Simulation summary

According to r2SCAN+rVV10, the point defect Br_Se in trigonal Se [P3_121, #152] (1 out of 27) (remark: doubtful: it includes the strain energy of another functional's geometry) has a substitutional energy of 0.62 eV.
At the DFT-PBEsol level, the point defect Al_Zn in spinel ZnGa2O4 [Fd-3m, #227] (1 out of 4) shows a theoretical widest DOS gap near the Fermi level EF of 2.343 eV and a theoretical energy gap between occupied and unoccupied states of 0.000 eV.